First-principles data

Crystal	System	Method	Remark	Saddle-point distance R(H···N) of the bond formed in the reaction [Å]	Saddle-point distance R(Nb···O) of the bond formed in the reaction [Å]	Saddle-point distance R(O···H) of the bond broken in the reaction [Å]	Saddle-point distance R(Nb···N) of the bond broken in the reaction [Å]
OH-functionalized amorphous SiO2 (4.1 groups/nm²)	reaction O-H* + O-Nb(NtBu)(NEt2)2* → (O)2Nb(NtBu)(NEt2)* + HNEt2 (later ligand exchange; following O-H* + Nb(NtBu)(NEt2)3 → O-Nb(NtBu)(NEt2)2* + HNEt2; the grafted Nb is bonded to one O of the surface), 1.45 nm² cell	r²SCAN+rVV10	one patch of a glass that a learned potential made	1.14	3.18	1.36	2.17